First-principles data

tetragonal CuAl$_{2}$ (I4/mcm, No. 140), randomly located carbon interstitial defects (C_i), c = 2.9/100 per lattice site by DFT (PBEsol) -> density 4.47 g/cm³, volume change from the perfect crystal with as many sites (uncertain by 0.5 points or more) 1.5 %
Ru(0001) with 6.0 Cl per nm² on its terrace, etch step *RuO + *Cl → RuOCl(g) (the Ru is an adatom, and takes Cl from the terrace), 1.01 nm² cell by r²SCAN+rVV10 (remark: not checked against measurements; other bonds change too; the product is barely a minimum) -> reverse barrier (from the adsorbed products) 0.01 eV